Calculated properties

## rutile-phase GeO₂ (space group P42/mnm) with 4.17% of the Ge atoms replaced by Mo (1.5×10²¹ cm⁻³), periodic array of neutral dopants, at the undoped r2SCAN lattice, no spin-orbit coupling
LAK on r²SCAN geometries results
remark: not checked against measurements
band-center energy of the second-lowest Mo d level in the minority-spin conduction band, referenced to the VBM: 4.43 eV
energy of the bottom of the second-lowest minority-spin molybdenum d level in the conduction band above the valence-band maximum: 4.31 eV
upper edge of the second-lowest spin-minority Mo d level lying in the CB, above E_VBM: 4.56 eV
fractional occupancy of the second-lowest Mo d-derived level in the conduction band, minority spin: 0.0 %
localisation on Mo of the next-to-lowest minority-spin Mo d level in the conduction band: 70 %